Calculated properties

formula & space group & system & theory & remark & defect formation enthalpy ΔH$_{f}$ [eV] \\
\hline
TiYGe & #129 & neutral hydrogen interstitial defect ($\mathrm{H_{i}}$), 24 atoms per supercell, pure elements as reference & DFT-PBEsol & - & -0.91 \\
InAl$_{5}$N$_{6}$ & #10 & neutral aluminum vacancy (VAl) (site 3 of 3), 24 atoms per supercell, pure elements as reference & LAK & doubtful: it includes the strain energy of another functional's geometry & 7.92 \\
epsilon-Ti2N & P42/mnm & neutral Ti vacancy, 24-atom cell, N-rich & PET-OMat-S (machine-learned potential) & - & 1.53 \\
In4Ga3AlN8 & P3m1 & neutral In interstitial, 48-atom cell, from the pure elements & DFT (r2SCAN) & doubtful: the cell, or its vacuum, may be too small for this result & 5.88 \\